DFT results

* Ag2CuSbTe4 in I-42m: hybrid DFT (HSE06) density of states within about 0.2 eV of the Fermi energy 0.152 states/eV per atom
* Nb6AlGa in #200: hybrid DFT (HSE06) density of states within about 0.2 eV of the Fermi energy 1.011 states/eV per atom
* MgY2Rh2 in #71, pressurized to 6 GPa: r²SCAN+SOC density of states within about 0.2 eV of the Fermi energy 0.489 states/eV per atom
* Au5Sn2 in #123: hybrid DFT (HSE06) density of states within about 0.2 eV of the Fermi energy 0.287 states/eV per atom
* SrPtGe2 in #166: DFT-PBEsol density of states within about 0.2 eV of the Fermi energy 0.305 states/eV per atom, average band velocity magnitude at EF 7.106 10⁵ m/s, G_Hill 25.84 GPa, Hill-averaged Young's modulus 69.57 GPa, C11 152.3 GPa, C12 84.67 GPa
* Ir2Ni in #164, uniaxially strained by +2% along [11-20]: DFT (r2SCAN) density of states within about 0.2 eV of the Fermi energy 1.094 states/eV per atom, average band velocity magnitude at EF 4.435 10⁵ m/s, spin polarisation near the Fermi level -21.89 %, largest single-site spin moment (m_max) 0.550 μ_B, E(ε) − E(0) 7.481 meV atom⁻¹, longitudinal stress in uniaxial tension (+) or compression (−) 8.739 GPa
* Ba2IrO4 in #139: rMS-RPBEl density of states within about 0.2 eV of the Fermi energy 0.549 states/eV per atom
* Hf4SnPN2 in P-6m2: DFT (r2SCAN) density of states within about 0.2 eV of the Fermi energy 0.272 states/eV per atom